Calculated properties

Q: What does r2SCAN+rVV10 on rescaled r2SCAN geometries give for one C atom captured by the Al monovacancy in CuAl$_{2}$ (copper dialuminide) (I4/mcm) (C coordinated by 4 Al) (remark: not checked against measurements)?
A: The interstitial C–vacancy binding energy without zero-point correction (positive = attractive) is 0.24 eV and the E$_{b}$(C–vacancy) for interstitial C (positive = bound, incl. r²SCAN ZPE) is 0.24 eV.